baddeleyite (ZrO2), V_O–Al_Zr, charge 0, spin 1/2, on the O site with 3 Zr at a mean 2.09 Å, about C1 symmetry, nucleus: Zr with 6 O at 2.04 to 2.29 Å, 3.45 Å from the atom with the most spin / r²SCAN on HSE06 geometries (remark: not checked against measurements) / quadrupolar coupling constant of ⁹¹Zr -51.5 MHz